r²SCAN run on tetragonal BaTiO₂S in P4/mmm finished: average volume per atom = 16 Å3/atom
PET-OMat-S (machine-learned potential) run on monoclinic HfGe₂SiO₈ in C2 finished: average volume per atom = 18 Å3/atom
LDA run on monoclinic In₂Al₂NAs₃ in Pm, -2.4% uniaxial strain along [100] finished: average volume per atom = 20 Å3/atom
PBEsol run on tetragonal AgLiCuS₂ in I4̄m2 finished: average volume per atom = 16 Å3/atom